DFT results

Q: What does HSE06 ΔSCF give for a Si atom (bonded to 2 O at 1.64 to 1.67 Å and 2 Si at 2.33 to 2.38 Å; 2.4 Å from the defect's centre; 0.8 Å into the Si from the interface) at a Si vacancy (charge -1; spin moment 1 μB; 1.0 Å into the Si from the interface) in a stack of SiO2 layer on the (110) surface of silicon (remark: atoms' shifts narrowly missed their lab check; one small model of the interface; the mean of any spin-split line; the frozen core made Si's shifts 12% too large in test molecules)?
A: The Si 2p XPS chemical shift from the mean binding energy inside the defect-free silicon is 1.34 eV.

Task: estimate the PBEsol ΔSCF on r2SCAN geometries result for Nb at a substitutional site (Nb_Si) in Si-I (charge +1, atom: Si with 3 Si at 2.42 Å and 1 Nb at 2.77 Å, 2.8 Å from the defect) (remark: such values missed their lab check; one k-point can split like atoms by about 0.3 eV; the frozen core may make Si's shifts 10 to 20% too large).
Answer: Si 2p core-level shift relative to the perfect crystal 0.23 eV